SiO₂/Si(001) stack (structure 2), Si atom (bonded to 1 O at 1.64 Å and 3 Si at 2.44 to 2.48 Å; 1.4 Å from the defect's centre; 1.3 Å into the Si from the interface) at an O vacancy (charge 0; 0.9 Å into the Si from the interface) in a stack
functional: HSE06 ΔSCF
remark: atoms' shifts narrowly missed their lab check; one small model of the interface; the frozen core made Si's shifts 12% too large in test molecules
Si 2p XPS chemical shift from the mean binding energy inside the defect-free silicon: 1.20 eV

bare (100)-oriented MgO substrate, etch step *MgF + HF(g) → *MgF-F + H (on 1 O) (HF splitting its H-F bond; once the site has reacted with 1 HF), simulation cell of 1.41 nm²
functional: r²SCAN+rVV10
change in zero-point energy upon adsorption, before reaction: 0.08 eV